Computed values

Ge(111)-2×2 with adatoms, otherwise clean, reaction CH3* + H* → CH4(g) (recombinative desorption) at an adatom and the nearest rest atom (Ge-CH3 and Ge-H), surface cell area 1.66 nm² / transition-state theory on RPBE//r2SCAN+rVV10 (remark: r2SCAN+rVV10 missed its lab check on barriers) / log10 of the rate constant of crossing the barrier in s⁻¹ (300 °C): -5.7 / log10 of the rate constant of crossing the barrier in s⁻¹ (400 °C): -2.9 / log10 of the rate constant of crossing the barrier in s⁻¹ (500 °C): -0.8
α-cristobalite SiO2(101) with 4.9 single silanols per nm², reaction O-WF5* + HCOOH → O-WF4(O2CH)* + HF (co-reactant's ligand exchange; following O-H* + WF6 → O-WF5* + HF; the grafted W is bonded to one O of the surface), 1.63 nm² cell / transition-state theory on RPBE//r2SCAN+rVV10 (remark: r2SCAN+rVV10 missed its lab check on barriers; a higher saddle may lie on the way) / log10 of the rate constant of crossing the barrier in s⁻¹ (from the adsorbed state, 300 °C): 0.4 / log10 of the rate constant of crossing the barrier in s⁻¹ (from the adsorbed state, 400 °C): 2.1
Si(100) 2×1 with both atoms of every dimer bearing one I, etch step (*Si)2(*SiI)SiI → the surface without it + SiI2(g) (SiI2 leaving, with its neighbour's I), surface unit cell of 1.18 nm² / transition-state theory on rev-vdW-DF2//r2SCAN+rVV10 (remark: r2SCAN+rVV10 missed its lab check on barriers; for the first to leave a perfect terrace; includes the strain of a crowded layer; the products lie above the transition state; the saddle may be that of another motion) / log10 of the rate constant of crossing the barrier in s⁻¹ (25 °C): -46.4 / log10 of the rate constant of crossing the barrier in s⁻¹ (250 °C): -20.1 / log10 of the rate constant of crossing the barrier in s⁻¹ (600 °C): -6.1
MgCl2(10-14) slab, ligand transfer Cl* + Hacnac → acnac* + HCl (acnac = 4-iminopent-2-en-2-olate), which hands acnac to a top Mg atom (originally bonded to 5 Cl), surface unit cell of 1.56 nm² / transition-state theory on ωB97M-V//r2SCAN+rVV10 (remark: r2SCAN+rVV10 missed its lab check on barriers; the products lie above the transition state) / log10 of the rate constant of crossing the barrier in s⁻¹ (from the adsorbed state, 150 °C): -6.4 / log10 of the rate constant of crossing the barrier in s⁻¹ (from the adsorbed state, 250 °C): -2.6 / log10 of the rate constant of crossing the barrier in s⁻¹ (from the adsorbed state, 350 °C): 0.0
otherwise clean (11-20)-oriented InN surface, reaction NH2* → NH* + H* (decomposition of an adsorbed fragment; the group's H moves to a surface N atom that is three or more bonds from its site, and its N atom bonds to a surface In atom that is two bonds from its site) at two bonded surface atoms (In-NH2 and N-H), surface cell area 1.40 nm² / transition-state theory on RPBE//r2SCAN+rVV10 (remark: r2SCAN+rVV10 missed its lab check on barriers) / log10 of the rate constant of crossing the barrier in s⁻¹ (400 °C): 4.6 / log10 of the rate constant of crossing the barrier in s⁻¹ (550 °C): 6.0 / log10 of the rate constant of crossing the barrier in s⁻¹ (700 °C): 6.9
otherwise passivated Si(110):H surface, reaction CH3* + H* → CH4(g) (recombinative desorption) at two top atoms that face each other across a trough (Si-CH3 and Ge-H), 1.25 nm² surface cell / transition-state theory on RPBE//r2SCAN+rVV10 (remark: r2SCAN+rVV10 missed its lab check on barriers) / log10 of the rate constant of crossing the barrier in s⁻¹ (from the start of the path, 400 °C): -5.3 / log10 of the rate constant of crossing the barrier in s⁻¹ (from the start of the path, 600 °C): -1.0 / log10 of the rate constant of crossing the barrier in s⁻¹ (from the start of the path, 800 °C): 1.6 / log10 of the rate constant of crossing the barrier in s⁻¹ (from the start of the path, 1000 °C): 3.4
clean copper (110) surface, reaction WCl5 → WCl4* + Cl* (dissociative adsorption), surface cell area 1.08 nm² / transition-state theory on r2SCAN+rVV10 (remark: this method missed its lab check on barriers) / log10 of the rate constant of crossing the barrier in s⁻¹ (from the adsorbed state, 100 °C): 10.4 / log10 of the rate constant of crossing the barrier in s⁻¹ (from the adsorbed state, 200 °C): 10.9 / log10 of the rate constant of crossing the barrier in s⁻¹ (from the adsorbed state, 300 °C): 11.2 / log10 of the rate constant of crossing the barrier in s⁻¹ (from the adsorbed state, 400 °C): 11.4
bare GaN(10-10) surface, reaction NH3(g) → NH2* + H* (dissociative adsorption; NH2 goes to the Sc atom and H to the N atom) at two bonded surface atoms (bare Sc and bare N), surface cell area 1.32 nm² / transition-state theory on rev-vdW-DF2//r2SCAN+rVV10 (remark: r2SCAN+rVV10 missed its lab check on barriers) / log10 of the rate constant of crossing the barrier in s⁻¹ (from the adsorbed state, 700 °C): 9.9 / log10 of the rate constant of crossing the barrier in s⁻¹ (from the adsorbed state, 900 °C): 10.4 / log10 of the rate constant of crossing the barrier in s⁻¹ (from the adsorbed state, 1100 °C): 10.9
clean platinum (111) surface, reaction H2O → OH* + H* (dissociative adsorption), surface cell area 1.07 nm² / transition-state theory on rev-vdW-DF2//r2SCAN+rVV10 (remark: r2SCAN+rVV10 missed its lab check on barriers; its electronic state is in doubt) / log10 of the rate constant of crossing the barrier in s⁻¹ (from the adsorbed state, 300 °C): 5.0 / log10 of the rate constant of crossing the barrier in s⁻¹ (from the adsorbed state, 400 °C): 6.0
(110) surface of tantalum carrying 3.3 F per nm² on the terrace, etch step *TaOF + *F → TaOF2(g) (the Ta is an adatom, and takes F from the terrace), surface unit cell of 1.23 nm² / transition-state theory on r2SCAN+rVV10 (remark: not checked against measurements; the products lie above the transition state) / log10 of the rate constant of crossing the barrier in s⁻¹ (25 °C): -2.6 / log10 of the rate constant of crossing the barrier in s⁻¹ (250 °C): 4.0 / log10 of the rate constant of crossing the barrier in s⁻¹ (600 °C): 7.5
NH2/NH-terminated β-Si3N4(0001) (6.0 NH2/nm², 6.0 NH/nm²), etch step (*N)2(*NH)SiCl + HF(g) → (*N)2SiClF···*NH2 (HF adding across the Si-N back bond (to *NH)), 1.50 nm² supercell / transition-state theory on HSE06-D3(BJ)//r2SCAN+rVV10 (remark: r2SCAN+rVV10 missed its lab check on barriers; a higher saddle may lie on the way) / log10 of the rate constant of crossing the barrier in s⁻¹ (from the adsorbed state, 25 °C): -17.2 / log10 of the rate constant of crossing the barrier in s⁻¹ (from the adsorbed state, 250 °C): -4.5 / log10 of the rate constant of crossing the barrier in s⁻¹ (from the adsorbed state, 600 °C): 2.3
clean (110) surface of RuO2, etch step *OH + *OH → *O + H2O(g) (H2O forming from OH and a neighbouring OH; once the site has reacted with 2 HCl), surface unit cell of 1.18 nm² / transition-state theory on r2SCAN+rVV10 (remark: not checked against measurements; r2SCAN+rVV10's magnetism here may be an artefact; the initial surface may have a lower form; the products lie above the transition state) / log10 of the rate constant of crossing the barrier in s⁻¹ (25 °C): -22.9 / log10 of the rate constant of crossing the barrier in s⁻¹ (250 °C): -7.1 / log10 of the rate constant of crossing the barrier in s⁻¹ (600 °C): 1.3
otherwise clean GaAs(110), reaction CH3* → CH2* + H* (decomposition of an adsorbed fragment; the group's H moves to a surface Ga atom that is two bonds from its site, and its C atom bonds to a surface As atom that is bonded to its site) at two bonded surface atoms (Ga-CH3 and As-H), 1.35 nm² cell / transition-state theory on r2SCAN+rVV10 (remark: this method missed its lab check on barriers) / log10 of the rate constant of crossing the barrier in s⁻¹ (400 °C): -10.2 / log10 of the rate constant of crossing the barrier in s⁻¹ (550 °C): -6.0 / log10 of the rate constant of crossing the barrier in s⁻¹ (700 °C): -3.0
bare bixbyite Y2O3(111) surface, ligand transfer O* + SO2Cl2 → O-SO2Cl* + Cl*, which hands Cl to a top Y atom (originally bonded to 5 O), surface unit cell of 1.94 nm² / transition-state theory on r2SCAN+rVV10 (remark: not checked against measurements; a barrierless path may exist; a higher saddle may lie on the way; the saddle covers only a later part of the step) / log10 of the rate constant of crossing the barrier in s⁻¹ (from the adsorbed state, 150 °C): 9.5 / log10 of the rate constant of crossing the barrier in s⁻¹ (from the adsorbed state, 250 °C): 10.2 / log10 of the rate constant of crossing the barrier in s⁻¹ (from the adsorbed state, 350 °C): 10.6
hydroxylated α-Al2O3(0001) with 15.3 bridging OH per nm², reaction O-H* + AlHMe2 → O-AlMe2* + H2 (first ligand exchange), 1.37 nm² surface cell / transition-state theory on HSE06-D3(BJ)//r2SCAN+rVV10 (remark: r2SCAN+rVV10 missed its lab check on barriers; a higher saddle may lie on the way; other bonds change too) / log10 of the rate constant of crossing the barrier in s⁻¹ (from the adsorbed state, 100 °C): 7.6 / log10 of the rate constant of crossing the barrier in s⁻¹ (from the adsorbed state, 200 °C): 8.7 / log10 of the rate constant of crossing the barrier in s⁻¹ (from the adsorbed state, 300 °C): 9.4 / log10 of the rate constant of crossing the barrier in s⁻¹ (from the adsorbed state, 400 °C): 9.8
hydroxylated monoclinic HfO2(-111), with 2.3 terminal OH, 2.3 bridging OH and 2.3 H2O per nm², reaction O-H* + TiCl4 → O-TiCl3* + HCl (first ligand exchange), 1.31 nm² cell / transition-state theory on HSE06-D3(BJ)//r2SCAN+rVV10 (remark: r2SCAN+rVV10 missed its lab check on barriers; a lower path may exist; other bonds change too) / log10 of the rate constant of crossing the barrier in s⁻¹ (from the adsorbed state, 100 °C): 1.5 / log10 of the rate constant of crossing the barrier in s⁻¹ (from the adsorbed state, 200 °C): 3.8 / log10 of the rate constant of crossing the barrier in s⁻¹ (from the adsorbed state, 300 °C): 5.3 / log10 of the rate constant of crossing the barrier in s⁻¹ (from the adsorbed state, 400 °C): 6.4